At the r²SCAN level, Nb2Mn2Al (C2/m) shows a maximum magnetic moment on an individual atom of 3.00 μB, a saturation magnetisation μ_0M_s of 0.00 T, a Fermi-level spin polarization magnitude of 0.00 % and an energy of the lowest non-ferromagnetic order relative to the ferromagnetic state of -159 meV per magnetic atom.